DFT results

r2SCAN on HSE06 geometries predicts that the (S_C + N_i) complex in 4H-silicon carbide in #186 (4H polytype, charge 0, spin 1/2, on the hexagonal site of C, about C1 symmetry, nucleus: C with 4 Si at 1.86 to 1.90 Å, 1.86 Å from the atom with the most spin) (remark: this charge is never the stable one) has an atomic spin population (Voronoi partitioning) of 0.029 electrons.
r2SCAN gives an O atom (bonded to 2 Ga and 1 Zn; 3.39 Å from the defect) at an O vacancy (charge +2; the missing O was bonded to 1 In, 1 Ga and 2 Zn; nearest metals Ga at 2.5 Å, In at 2.6 Å, Zn at 2.6 Å, Zn at 3.4 Å and Ga at 3.5 Å) in amorphous indium gallium zinc oxide with an atomic ratio of In:Ga:Zn = 1:2:1 (remark: not checked against measurements; a learned potential made the glass; without the cell's charged background, about 0.2 eV higher per unit of positive charge; with the core hole its sign may differ) an O 1s binding energy shift without final-state effects, relative to the O average in the defect-free film of 0.82 eV and an initial-state O 1s core-level shift (CLS) from the same atom's binding energy in the pristine structure of 0.10 eV.
B3LYP-D4/C-PCM with 12 explicit outer waters predicts that aqueous-phase [Pt(C2H3O2)(OH)(H2O)2] (square planar, singlet, ligand bound by 1 carboxyl O; ligand, in any protonation state: acetate) has a mean length of the Pt–O bonds to the ligand's carboxyl donors of 2.061 Å, a mean platinum–oxygen distance for coordinated OH⁻ of 2.012 Å, an average platinum–water bond length of 2.045 Å, a total number of HBs donated to the outer solvating waters of 3 and a number of H-bonds accepted from outer-shell waters of 4.
HSE06 on r2SCAN geometries predicts that a Zn atom (bonded to 5 O; 3.93 Å from the defect) at interstitial H (charge +1; as a hydroxyl; nearest metals Zn at 2.5 Å, Ga at 2.5 Å, Ga at 2.6 Å, Zn at 2.6 Å and Ga at 2.7 Å) in amorphous indium gallium zinc oxide with an atomic ratio of In:Ga:Zn = 1:4:1 (remark: such values missed their lab check; a learned potential made the glass) has a ⁶⁷Zn quadrupole coupling C_Q (eQV_zz/h) of -29.0 MHz.
B3LYP-D4/C-PCM with 12 explicit outer waters gives aqueous [Sr(C4H4O6)(OH)(H2O)5]⁻ (dodecahedral, singlet, ligand bound by 2 carboxyl O, protonated at alcohol O ×2; ligand, in any protonation state: L-tartrate) a mean length of the Sr–O bonds to the ligand's carboxyl donors of 2.630 Å, a mean strontium–oxygen distance for coordinated OH⁻ of 2.558 Å, an average strontium–water bond length of 2.703 Å, a total number of HBs donated to the outer solvating waters of 8 and a number of H-bonds accepted from outer-shell waters of 11.
TASK on r2SCAN+rVV10 geometries gives a shorted Hf0.5Zr0.5O2 FeCAP (Pca21 phase, (001) orientation) with RuAl(110) on both sides (8 cation planes thick, ordered alloy, CsCl-type RuAl strained to fit the film, abrupt single-domain model, polarization counted from cubic fluorite, with 1/2 O removed and 1/2 N added for each outermost cation at its top interface, polarized toward the top interface) (remark: not checked against measurements) a change in electron barrier height at the top interface relative to the stoichiometric interface of -0.01 eV.
ωB97M-V//r2SCAN+rVV10 predicts that the ligand transfer F* + AlCl(CH3)2 → CH3* + AlFCl(CH3), which hands CH3 to a top Mg atom (originally bonded to 5 F) on MgF2(110) (1.58 nm² surface cell) (remark: r2SCAN+rVV10 missed its lab check on barriers; a higher saddle may lie on the way; a lower path may exist; the barrier may be largely the molecule's release from another site; the product has a lower form; the saddle may be that of another motion) has an overall barrier including desorption (largest rise from any state to a later one) of 3.90 eV.
HSE06 predicts that an O vacancy with added 2 H near the interface of SiO2 on the polar faces of 4H-SiC (in a-SiO2 3.1 Å from interface 1, the Si-face 4H-SiC(0001)/a-SiO2 interface) (remark: one site in one model; its depth differs with its charge; not checked against measurements) has a binding energy of 2 H relative to free atoms (positive = bound), in charge state 0 before and after of 5.90 eV, a binding energy (positive if bound) relative to 2 free H atoms (Fermi level at mid-gap of 4H-SiC) of 5.90 eV and a binding energy (positive if bound) relative to 2 free H atoms (Fermi level at the CBM of 4H-SiC) of 5.90 eV.
LAK with a full core hole on r2SCAN geometries gives an O atom (neighbours Ga at 1.86 Å (which has 5 O), In at 2.09 Å (5 O), In at 2.19 Å (6 O)) in amorphous In-Ga oxide (In:Ga = 1:1) (defect-free, quenched sample 5, 1 eV broadening, energy scale calibrated to ZnO's measured peak) (remark: such values missed their lab check; a learned potential made the glass) an oxygen K-edge photoabsorption onset (defined by σ reaching 0.25 Mb) of 531.57 eV, a spectral centroid Ec of the oxygen K-edge absorption in the range 528 to 548 eV of 538.57 eV, an E_peak (O K-edge XAS, peak 1 of 2) of 533.6 eV and an energy position of oxygen K-edge XANES peak 2 of 2 of 538.3 eV.
LDA on r2SCAN+rVV10 geometries predicts that a polar o-phase (Pca21) ZrO2 (111) film with 6 layers of metal ions and vacuum on both sides (P ∥ c, 1×2 supercell of area 92 Å², 2 OH⁻/H⁺ adsorbate pairs on the +/− polar faces, 2 Y on Zr sites plus 1 V_O, dopants in the first cation layer at the + face) (remark: the same calculation in r2SCAN+rVV10 missed its lab check) has an E_seg (vs. film center, negative = favorable) of -1.418 eV per Y.
r2SCAN on HSE06 geometries predicts that the (S_O + Ti_Hf) complex in monoclinic hafnium oxide (charge +1, spin 1/2, on the O site with 3 Hf at a mean 2.08 Å, about C1 symmetry, nucleus: Hf with 6 O at 2.03 to 2.21 Å and 1 S at 2.87 Å, 2.87 Å from the atom with the most spin) (remark: this charge is never the stable one) has an atomic spin population (Voronoi partitioning) of 0.035 electrons.
TASK on r2SCAN+rVV10 geometries gives hexagonal 2H-MoTe2 (P63/mmc) with Te sites 1% occupied by Se (2.6×10²⁰ dopants/cm³) (layered bulk, neutral dopants in a periodic supercell, undoped r2SCAN+rVV10 lattice parameters, without SOC) (remark: not checked against measurements) a host-core-aligned shift of the valence band maximum (VBM) with doping of 0.003 eV, a spectral weight retained by the valence band edge of 100 %, a Se-projected weight of the valence-band edge of 0.3 %, a conduction-band shift ΔEc relative to the undoped crystal, aligned at the host cores of 0.005 eV, a conduction-band-edge spectral weight after doping of 100 % and a Se contribution to the conduction band minimum of 0.2 %.